compound & space group & theory & result \\
\hline
C2O2N2Br2 & P21/c & r2SCAN+rVV10 & density 2.97 g/cm³; energy above competing phases 391 meV/atom; cohesive energy 4.35 eV/atom \\
Hf3CuGa3 & C2/m & r2SCAN & density 11.03 g/cm³; energy above competing phases 22 meV/atom; cohesive energy 5.02 eV/atom; states at Fermi level 0.62 per eV per atom \\